Simulation summary

formula & space group & system & functional & remark & result \\
\hline
Ta3Nb & Cmcm & +2.25% shear strain between [001] and [100] & mBEEF & - & density of states N(E) averaged over approximately E$_F$ ± 0.2 eV 1.350 states/eV per atom \\
Cu$_2$CoSiTe$_4$ & No. 121 & - & r²SCAN & not the ground state & density of states N(E) averaged over approximately E$_F$ ± 0.2 eV 0.212 states/eV per atom; spin polarization near the Fermi level -67.03 %; largest on-site spin moment 2.268 Bohr magnetons \\
Al$_4$NP$_2$Sb & No. 6 & - & PBEsol & - & density of states N(E) averaged over approximately E$_F$ ± 0.2 eV 0.165 states/eV per atom \\
Hf$_3$S$_4$Te$_2$ & No. 156 & - & HSE06+D3(BJ) & - & density of states N(E) averaged over approximately E$_F$ ± 0.2 eV 0.109 states/eV per atom \\
Co$_3$Ni$_7$ & No. 38 & - & PBEsol & - & density of states N(E) averaged over approximately E$_F$ ± 0.2 eV 1.280 states/eV per atom; spin polarization near the Fermi level -75.60 %; largest on-site spin moment 1.687 Bohr magnetons \\
Hf6VSb2 & P-62m & - & r²SCAN & - & density of states N(E) averaged over approximately E$_F$ ± 0.2 eV 0.740 states/eV per atom \\
PdAg & No. 227 & - & BLYP & - & density of states N(E) averaged over approximately E$_F$ ± 0.2 eV 0.545 states/eV per atom \\
MnFe5Pt2 & I4/mmm & - & optPBE-vdW & - & density of states N(E) averaged over approximately E$_F$ ± 0.2 eV 1.222 states/eV per atom; spin polarization near the Fermi level -29.69 %; largest on-site spin moment 2.911 Bohr magnetons \\